Computed values

crystal, symmetry, functional, result, experiment
TlCl, Cmcm, r2SCAN+rVV10, a-axis electron effective mass 0.31 m_0; c-axis electron effective mass 0.36 m_0; electron effective mass along the b axis 0.38 m_0, "TlCl (Pm-3m): electron mass = 0.56 m_e (polaron mass, low temperature, cyclotron resonance); TlCl (phase not stated): electron mass = 0.551 m_e (polaron mass, at 5 K or lower, cyclotron resonance)"
PbPuBr6, C2/m, r2SCAN+rVV10, electron effective mass along [10−1] 1.6 m_0; electron effective mass along [101] 9.4 m_0, -
Ga2SbS4, I4/m, r2SCAN+rVV10, in-plane (ab) electron effective mass 7.4 m_0; c-axis electron effective mass 12 m_0, -
KCrHfS4, Pm, r2SCAN, electron effective mass along the b axis 0.39 m_0; effective mass of electrons at an angle of 3° to the crystallographic a axis 2.4 m_0; electron m* at 3° relative to the a–b plane normal 15 m_0, -